Simulation summary

## substitutional Si on the C site near the SiO2/4H-SiC(11-20) interface, on the 4H-SiC side, 2.0 Å from interface 1, site with 4 Si nearest neighbors
HISS results
remark: one site in one model; one charge is only metastable; includes a wider rearrangement of the stack; the same calculation in HSE06 missed its lab check
E_t − E_v (-1/-2), 4H-SiC: 3.91 eV